Computed values

Task: estimate the DD-r2SCAN result for a technetium dopant on a silicon site in α-quartz silicon dioxide (P3₂21, no. 154) (ground-state structure at each charge state q) (remark: the spin is unsure; not checked against measurements).
Answer: E(+/0) - E_VBM 4.95 eV, pressure derivative of the (+1/0) level position above the valence-band maximum 50 meV/GPa and pressure coefficient of E_C − ε(+1/0) 79 meV/GPa

Q: What does transition-state theory on rev-vdW-DF2//r2SCAN+rVV10 give for MoO2Cl2 adsorbed on a full inhibitor layer of ethanol (bound by EtOH + OH* → C2H5O* + H2O; 5.4 per nm²), less one molecule per cell, on a-Al₂O₃ (7.2 OH/nm²) (1.11 nm² slab cell, gas phase at 10 Pa) (remark: not checked against measurements; one patch of a glass that a learned potential made; the slab has a lower form; with estimated vibrations)?
A: The lg θ_eq for molecular adsorption at 400 °C, with no reactions considered is -8.1.

Q: What does r2SCAN+rVV10 give for SiMe3(NEt2) adsorbed on Si(100)-(2×1), with one OH and one H on each dimer, and every OH on the same side of the row (molecular adsorbate, areal density 0.85 nm⁻²) (remark: not checked against measurements)?
A: The E_slab+ads − E_slab − E_ads,free is -0.84 eV.

Q: What does DFT (r2SCAN) give for H interstitial in amorphous InGaZnO₄ (cooling rate 270 K/ps) (site-averaged, O coordination: 2 In + 1 Ga + 1 Zn) (remark: a learned potential made the glass; not checked against measurements)?
A: The relative energy with respect to the average oxygen site, charge +1 is 0.13 eV.

Q: What does ωB97M-V//ωB97X-D3(BJ) give for the gas-phase dissociation AlPhCl2⁺ → AlCl2⁺ + Ph (remark: not checked against measurements)?
A: The fragmentation energy at 0 K is 2.72 eV.

Task: estimate the transition-state theory on optB88-vdW//r2SCAN+rVV10 result for the reaction [C6H4N3]* + MoCl5 → Cl* + [C6H4N3]MoCl4 at a full inhibitor layer of benzotriazole (bound by benzotriazole + NH2* → C6H4N3* + NH3; 3.4 per nm²) on a-Si₃N₄ with an areal density of 4.3 per nm² for NH₂ and 4.3 per nm² for NH (1.16 nm² slab cell, gas phase at 10 Pa) (remark: not checked against measurements; from a constrained structure, not a true saddle; its edge-sharing tetrahedra may be unusually reactive; one patch of a glass that a learned potential made; the slab has a lower form; with estimated vibrations).
Answer: Arrhenius parameter E_a for the rate constant from the adsorbed state at 400 °C 1.19 eV, log10 of the first-order rate constant for reaction of the adsorbed species, in s⁻¹, at 400 °C 1.8, log10 of the reverse rate constant in s⁻¹ at 400 °C 7.4 and log10 of the reactive uptake coefficient at 400 °C -8.9

Task: estimate the B3LYP-D4/C-PCM result for the second transition state in the aqueous oxidation of the Si-H bond of SiH2(SiH3)-H (a cluster model of silicon) by peracetic acid (3 further explicit waters, etchant at 1 mol/L, multistep oxidation; at this point: H-O forms, Si-H breaks, O-O breaks and H transfer).
Answer: interatomic distance r(Si-H) for the bond to the departing group 1.559 Å and magnitude of the unstable-mode frequency 588 cm^-1

Q: What does optB88-vdW//r2SCAN+rVV10 give for the reaction O-H* + Hf(NMe2)4 → O-Hf(NMe2)3* + HNMe2 (Hf(NMe2)4 = tetrakis(dimethylamido)hafnium) at a full inhibitor layer of butanal (bound by butanal + H* → C4H9O*; 3.0 per nm²), less one molecule per cell, on hydroxylated monoclinic ZrO2(-111), with 4.5 bridging OH per nm² (1.33 nm² cell) (remark: not checked against measurements; the separated products may be too high)?
A: The ΔE_rxn (separated reactants → separated products) is -2.24 eV.

Task: estimate the r2SCAN+rVV10 result for NH2 on Se's site in free-standing monolayer 2H-WSe2 (remark: a lower bound, as the guest's own compounds aren't counted; not checked against measurements).
Answer: ΔH_f of the neutral defect, W-rich, N referenced to N₂ gas and H to H₂ gas 0.30 eV and ΔH_f of the neutral defect, Se-rich, N referenced to N₂ gas and H to H₂ gas 1.11 eV

Q: What does RPBE ΔSCF on r2SCAN+rVV10 geometries give for a C atom (bonded to F and 2 C; one of 2 alike) of intact adsorbed hexafluorobutadiene on pristine TiN(100) (at a coverage of 0.86/nm²) (remark: its lab check passed, but had no case like this; partly dissociated, with a bond stretched by over 18%; at best metastable, as a reacted form is lower)?
A: The binding energy E_b of the carbon 1s level with respect to the Fermi energy after calibration to one experimental line is 286.36 eV.

Task: estimate the hybrid DFT (HSE06) result for an arsenic dopant on an oxygen site in β-gallia (C2/m, no. 12) (ground-state structure at each charge state q) (remark: not checked against measurements).
Answer: E_f(strained) − E_f(unstrained) for q = +1 at E_F = E_VBM, hydrostatic ΔV/V_0 = -1.5% 303 meV, E_f(strained) − E_f(unstrained) for q = +1 at E_F = E_VBM, hydrostatic ΔV/V_0 = +1.5% -304 meV, formation enthalpy change of the defect in charge state +1 with -2% equibiaxial strain in the (001) plane, Fermi energy at the valence-band edge 821 meV, formation enthalpy change of the defect in charge state +1 with +2% equibiaxial strain in the (001) plane, Fermi energy at the valence-band edge -786 meV, ΔE_f (q = +1, E_F = E_VBM) at -1% strain under uniaxial stress along [100] 126 meV and ΔE_f (q = +1, E_F = E_VBM) at +1% strain under uniaxial stress along [100] -125 meV

Task: estimate the transition-state theory on r2SCAN+rVV10 result for the reaction O-H* + MoF6 → O-MoF5* + HF on amorphous Si₂N₂O (1.7 NH₂/nm², 3.4 OH/nm², 3.4 NH/nm²) (1.18 nm² slab cell, gas phase at 10 Pa) (remark: this method missed its lab check on sticking probabilities; includes a surface proton's move; its edge-sharing tetrahedra may be unusually reactive; one patch of a glass that a learned potential made; the slab has a lower form).
Answer: Arrhenius parameter E_a for the rate constant from the adsorbed state at 250 °C 0.66 eV, log10(A / s⁻¹) for the reaction from the adsorbed state at 250 °C 13.1 and log10 of the first-order rate constant for reaction of the adsorbed species, in s⁻¹, at 250 °C 6.7

Task: estimate the HISS result for interstitial H in amorphous In-Ga-Zn oxide (In:Ga:Zn = 2:1:3) (162-atom sample no. 3, Fermi level at the conduction band minimum, against ½H2) (remark: a learned potential made the glass; not checked against measurements; includes a lasting rearrangement of the glass).
Answer: energy of formation at the most favourable site as a hydroxyl group with two neighbouring trapped electrons (charge -1) 0.03 eV

Task: estimate the HSE06-D3//r2SCAN+rVV10 result for O₂ adsorption on fluorinated rutile-phase TiO₂(110) (5.2 F_t and 5.2 F_br per nm²) (molecular adsorbate, areal density 0.87 nm⁻²) (remark: not checked against measurements; depends on the slab's thickness; the surface is metastable, as it has a lower form).
Answer: E_slab+ads − E_slab − E_ads,free -0.10 eV

Task: estimate the r2SCAN-D4//ωB97X-D3(BJ) result for the gas-phase dissociation IrCp(py) → Ir(py) + Cp (py: pyridine) (remark: not checked against measurements).
Answer: bond dissociation energy D_0 4.86 eV

Q: What does PBEsol ΔSCF on r2SCAN+rVV10 geometries give for a C atom (in C4H10NSi; bonded to 3 H and C) of reacted SiH3(NEt2) (split into C4H10NSi (on Ru) and 3 × H (on Ru)) on uncovered (0001) face of ruthenium (at a coverage of 0.99/nm²) (remark: its lab check passed, but had no case like this; other products may be lower; the hole is probably overscreened in this small cell; a charge-transfer final state, so the main line may lie higher)?
A: The binding energy E_b of the carbon 1s level with respect to the Fermi energy after calibration to one experimental line is 285.04 eV.